First-principles data

Crystal	Symmetry	System	Functional	Remark	Result
gas-phase reaction WOI → WI + O	-	-	rev-vdW-DF2//PBE0-D3(BJ)	not checked against measurements	reaction enthalpy at 298 K 776.0 kJ/mol
surface decomposition of CH3NH* to CH2NH* + H* on the Si termination of TaSi2(10-12)	-	-	harmonic transition-state theory on r2SCAN+rVV10//rev-vdW-DF2	the same calculation in rev-vdW-DF2 missed its lab check on barriers; the surface itself rearranges	log10 of the backward rate constant in s⁻¹ (300 °C, per site at unit coverages) 1.9
clean Ru(0001)	-	HfCl4 adsorbed on a full inhibitor layer of methanethiol (bound by MeSH → CH3S* + ½ H2; 6.3 per nm²), less one molecule per cell,, in-plane cell area 1.57 nm²	r2SCAN+rVV10	-	shortest distance from the molecule's Cl to the surface's Ru 2.51 Å; shortest distance from the molecule's Hf to an inhibitor's S 2.65 Å; height of the precursor's Hf above the undisturbed layer's top heavy atom 0.2 Å; net Bader charge of the adsorbed molecule -0.23 e
amorphous indium-gallium oxide (2:1 In:Ga)	-	Ga atom (bonded to 5 O; to 4 O without the defect; 2.52 Å from the defect) at interstitial H (charge +1; as a hydroxyl; nearest metals Ga at 2.3 Å, Ga at 2.5 Å, In at 2.7 Å, In at 3.1 Å and In at 3.3 Å)	r²SCAN	not checked against measurements; a learned potential made the glass; includes a lasting rearrangement of the glass; without the cell's charged background, about 0.2 eV higher per unit of positive charge; with the core hole its sign may differ	initial-state Ga 1s binding-energy shift (relative to its element's mean in the defect-free film) 0.26 eV; initial-state Ga 1s binding-energy shift (relative to the same atom without the defect) 0.00 eV
zinc-blende BP	F-43m	substitutional S impurity at the P site (SP), defects of charge +1 at 1×10²⁰ cm⁻³, 300 K, single-mode relaxation time approximation, no scattering by free electrons or holes	r2SCAN + T-matrix and Boltzmann transport	this method missed its lab check on dopants that give free carriers	phonon frequency (below which 50% of the heat is carried) 5.4 THz; phonon mean free path (below which 50% of the heat is carried) 610 nm
amorphous SiOCN with 11% H (modelled as Si40O40N18C10H14)	-	reaction Si-N + HCl → Si-Cl + H-N of one molecule with one Si-N bond, at one 1.81 Å bond picked as typical, with the attacked Si bonded to 2 O and 2 N, and the leaving N to 3 Si at angles of 106° and 127° to the bond, in the product	r2SCAN+rVV10	the glass is a bond-switching model	Bader charge of the attacked Si 3.13 e; Bader charge of the leaving N -2.02 e; Bader charge of the molecule's Cl -0.72 e; Bader charge of the transferred H 0.47 e
P42/nmc-phase HfO2 whose cation sites are 6.25% Sr and whose O sites are 3.12% vacant, the vacancies compensating the dopant	-	epitaxially strained to the (111) plane of the polar phase at -2% biaxial strain, in its own lowest-energy orientation, single Hf30Sr2O62 SQS	LDA	not checked against measurements; the tetragonal cell is distorted, and is tetragonal only on average	mean optical permittivity 5.03
splitting of a free CoBr3 molecule into neutral CoBr2 and Br fragments	-	-	CCSD(T)//ωB97X-D3(BJ)	not checked against measurements; some of this molecule's thresholds have a large triples correction	bond dissociation energy at 0 K 1.35 eV
amorphous Ga2O3	-	Ga atom (bonded to 5 O; 2.77 Å from the defect) at interstitial H (charge +1; as a hydroxyl; nearest metals Ga at 2.3 Å, Ga at 2.4 Å, Ga at 2.4 Å, Ga at 2.8 Å and Ga at 3.0 Å)	r²SCAN	such values missed their lab check; a learned potential made the glass	quadrupole coupling C_Q of ⁷¹Ga -12.7 MHz; field-gradient asymmetry η 0.53
bare (110) face of RuAl	-	surface Ru atom (bonded to 6 Al and 4 Ru, and to C of the adsorbate; level with the adsorbate-free surface's top heavy atom) beside intact adsorbed COS, 1.00 nm⁻² coverage	r2SCAN ΔSCF on r2SCAN+rVV10 geometries	its lab check passed, but had no case like this; at best metastable, as a reacted form is lower	core-level Ru 3d5/2 binding-energy shift (relative to the substrate's own line) 0.24 eV; initial-state part of the Ru 3d5/2 shift (relative to the substrate's own line) 0.21 eV; final-state (screening) part of the Ru 3d5/2 shift (relative to the substrate's own line) 0.03 eV
alpha-Al2O3	-	O self-interstitial (O_i), charge -1, spin 1/2, about C2 symmetry, nucleus: O with 3 Al at 1.84 to 1.99 Å and 1 O at 1.86 Å, part of the defect and with the most spin, mean of 2 alike	DD-PBE0 on HSE06 geometries	this charge is never the stable one	isotropic ¹⁷O hyperfine coupling a -65.0 MHz; axial ¹⁷O hyperfine coupling b (A∥ = a + 2b) -85.1 MHz; quadrupole coupling eQVzz/h of ¹⁷O -6.00 MHz; net spin on the atom (in its Voronoi cell) 0.474 electrons
CCCCC* → CCC* + C2* on Al-terminated Al3Ta(110)	-	-	r2SCAN+rVV10//rev-vdW-DF2	the same calculation in rev-vdW-DF2 missed its lab check	activation barrier from the adsorbed reactant 0.94 eV
bare (100)-oriented MgO substrate	-	etch step *Mg + *OH + HBr(g) → *Mg-Br + H2O(g) (HBr turning OH into H2O; once the site has reacted with 1 HBr), A_cell = 1.41 nm²	r2SCAN+rVV10	-	Mg-Br distance at the transition state (a bond that the reaction forms) 2.72 Å; O-H distance at the transition state (a bond that the reaction forms) 1.26 Å; Br-H distance at the transition state (a bond that the reaction breaks) 1.68 Å; O-Mg distance at the transition state (a bond that the reaction breaks, shortest of 5) 2.27 Å; O-Mg distance at the transition state (a bond that the reaction breaks, longest of 5) 2.87 Å; lower bound on the transition state's imaginary frequency 483 cm-1
alpha-quartz SiO2	-	vacancy–P defect pair (VO–PSi), total magnetic moment 0 μB for q = +1 and 1 μB for q = 0, metastable configuration at q = 0	HSE06	such barriers missed their lab check, and real ones can be far lower	classical capture barrier from the configuration-coordinate curves (hole capture at charge 0) 2.46 eV
ZnGaInO4	P2/m	interstitial F (F_i), ordered cations, spin moment of 3 μB in the +2 charge state and 2 μB in the +1 charge state, with the +1 state in a metastable geometry	HISS	the same atoms are lower as another defect; such barriers missed their lab check, and real ones can be far lower	classical capture barrier from the configuration-coordinate curves (hole capture at charge +1) 0.13 eV
(100) face of ZnCl2 in the δ phase	-	reaction Zn* + Cl* + HNMe2(g) → Zn(NMe2)* + HCl(g) at a top Zn atom (originally bonded to 4 Cl), 1.82 nm² slab cell	r2SCAN+rVV10	not checked against measurements	reaction energy of the ligand's uptake 0.66 eV
reaction NH3* + Cl* → NH2* + HCl* on Si-terminated ZrSi2(021) (axes c < a < b)	-	-	harmonic transition-state theory on r2SCAN+rVV10//rev-vdW-DF2	the same calculation in rev-vdW-DF2 missed its lab check on barriers	log10 of the forward rate constant in s⁻¹ (200 °C, per site at unit coverages) 0.4; log10 of the forward rate constant in s⁻¹ (300 °C, per site at unit coverages) 2.5; log10 of the forward rate constant in s⁻¹ (400 °C, per site at unit coverages) 4.0; log10 of the backward rate constant in s⁻¹ (300 °C, per site at unit coverages) 9.5
amorphous gallium-zinc oxide (1:1 Ga:Zn)	-	O atom (bonded to 1 Ga and 3 Zn; to 4 Zn without the defect; 3.63 Å from the defect) at an O vacancy holding one H (charge +1; as H on metal; the missing O was bonded to 1 Ga and 3 Zn; nearest metals Zn at 1.7 Å, Zn at 1.8 Å, Zn at 2.6 Å, Ga at 3.2 Å and Ga at 3.2 Å)	LAK on r2SCAN geometries	such values missed their lab check; a learned potential made the glass; includes a lasting rearrangement of the glass	quadrupole coupling C_Q of ¹⁷O 1.15 MHz
splitting of a free TiClBr2 molecule into neutral TiBr2 and Cl fragments	-	-	PBE0-D3(BJ)//ωB97X-D3(BJ)	not checked against measurements	bond dissociation energy at 0 K 4.41 eV
amorphous TiO2 with 4.1 OH per nm²	-	tetrakis(dimethylamido)titanium adsorbed on a full inhibitor layer of butanethiol (bound by BuSH + OH* → C4H9S* + H2O; 2.7 per nm²), 1.46 nm² cell, gas at 10 Pa	transition-state theory on HSE06-D3(BJ)//r2SCAN+rVV10	not checked against measurements; one patch of a glass that a learned potential made; with estimated vibrations	log10 of the equilibrium fractional coverage by the intact molecule, ignoring reactions (250 °C) -6.5
alpha-GaN	-	substitutional Re impurity at the Ga site (ReGa), N↑ − N↓ equivalent to 1 μB at q = +3 and 2 μB at q = +2	DD-r2SCAN	such values missed their lab check	vertical emission energy if radiative (electron capture at charge +3) 2.47 eV; vertical photoionization energy (hole release from charge +3) 1.22 eV
elementary step cyclo[CH2CH2CHCHCH]* → c-C5H6* + H* on the silicon-terminated CoSi2(111) surface	-	-	RPBE//rev-vdW-DF2	not checked against measurements	reaction energy (each species adsorbed separately) 0.27 eV
oxygen vacancy in amorphous indium–gallium–zinc oxide (In:Ga:Zn atomic ratio 2:1:3)	-	number of atoms: 162, sample index: 6	HISS	a learned potential made the glass; not checked against measurements	transition level below conduction band (+2/0, between each charge's most stable site) -0.15 eV
wurtzite AlN	P63mc	interstitial Cl	G₀W₀@r2SCAN + r2SCAN relaxation energies	a lower state may be missing; not converged with the cell's size; the host's gap may be too narrow; not checked against measurements	transition level above valence band (+1/-1) 3.38 eV